Simulation summary

When orthorhombic Ca$_{8}$Rh$_{3}$Au$_{2}$ in Cmmm, no. 65 is calculated with r2SCAN, the avg. Bader vol. (Ca) is 16.1 Å^3, the avg. Bader vol. (Rh) is 39.2 Å^3 and the avg. Bader vol. (Au) is 48.4 Å^3.
We ran r2SCAN on tetragonal BaPt$_{2}$In$_{2}$ in I4/mmm, no. 139 and found that its λ$_{dip}$ (reflectance) is 480 nm and its dip reflectivity R$_{dip}$ is 37 %.
We ran r2SCAN shifted to the HSE06 gap on monoclinic ordered Cs$_{0.5}$Rb$_{1.5}$HgPb in Pm, no. 6 and found that its index of refraction along b at a wavelength of 589 nm is 2.75, its 589 nm refractive index for polarization 54° off the c-axis is 3.07 and its principal refractive index at 589 nm (36° from a) is 2.02.
We ran r2SCAN+U+rVV10 on monoclinic MnGa$_{2}$I$_{2}$Br$_{6}$ in C2/m, no. 12 and found that its electron band mass is 0.67 mₑ.